YZrIr intermetallic in P31m was studied in LDA, where its electronic DOS in a window of about ±0.4 eV centered on the Fermi energy equals 0.938 states/eV per atom. Within HSE06, neutral Mn on the Zr site (13-fold site) in Zr3Mn2Au intermetallic in P4/mmm (24-atom cell) is found to have an electronic DOS in a window of about ±0.4 eV centered on the Fermi energy of 0.640 states/eV per atom, a spin polarization near EF of -16.95 %, a net spin magnetic moment per cell of 25.3 μ_B and a largest on-site spin moment of 4.268 μ_B. Mo at the W position in cobalt tungsten silicide (Co2WSi2) in I4/mmm (1 in 5) was studied in HSE06, where its electronic DOS in a window of about ±0.4 eV centered on the Fermi energy equals 0.412 states/eV per atom. cesium platinum oxide (Cs4PtO4) in I4/m was studied in r2SCAN+D3(BJ), where its electronic DOS in a window of about ±0.4 eV centered on the Fermi energy equals 0.731 states/eV per atom. Within SCAN+rVV10, Zr2InN MAX phase is found to have an electronic DOS in a window of about ±0.4 eV centered on the Fermi energy of 0.391 states/eV per atom. The neutral Sb vacancy (site 2 of 2) in manganese palladium antimonide (MnPd12Sb3) in P4/mmm (32-atom cell) was studied in PBEsol, where its electronic DOS in a window of about ±0.4 eV centered on the Fermi energy equals 0.642 states/eV per atom, its spin polarization near EF equals 4.75 %, its net spin magnetic moment per cell equals 9.63 μ_B and its largest on-site spin moment equals 4.049 μ_B. The neutral As self-interstitial in yttrium nickel arsenide (Y5Ni2As) in Fmmm (32-atom cell) was studied in r²SCAN, where its electronic DOS in a window of about ±0.4 eV centered on the Fermi energy equals 0.794 states/eV per atom. In3GaAl2N4P2 in C2 was studied in r²SCAN, where its electronic DOS in a window of about ±0.4 eV centered on the Fermi energy equals 0.064 states/eV per atom and its E_mix (ref. Ga2AlN2P and In2AlN2P, both Imm2) equals 10.63 meV atom⁻¹. Co at the Ni position (5-fold site) in strontium copper nickel antimonide (Sr2CuNi3Sb4) in C222 (1 in 9) was studied in r²SCAN, where its electronic DOS in a window of about ±0.4 eV centered on the Fermi energy equals 0.504 states/eV per atom. C at the P position in YCo2SiP in I4mm (1 in 5) was studied in PBEsol, where its electronic DOS in a window of about ±0.4 eV centered on the Fermi energy equals 0.691 states/eV per atom, its spin polarization near EF equals 4.76 %, its net spin magnetic moment per cell equals 1.11 μ_B and its largest on-site spin moment equals 0.164 μ_B. Within rMS-RPBEl, Nb at the Fe position in CsCl-type FeAl (1 in 16) (remark: doubtful) is found to have an electronic DOS in a window of about ±0.4 eV centered on the Fermi energy of 0.488 states/eV per atom, a spin polarization near EF of -20.03 %, a net spin magnetic moment per cell of 17.97 μ_B and a largest on-site spin moment of 2.168 μ_B. Hf at the Zr position (15-fold site) in zirconium iridium nitride (Zr3IrN) in Cmcm (1 in 18) was studied in HSE06, where its electronic DOS in a window of about ±0.4 eV centered on the Fermi energy equals 0.358 states/eV per atom.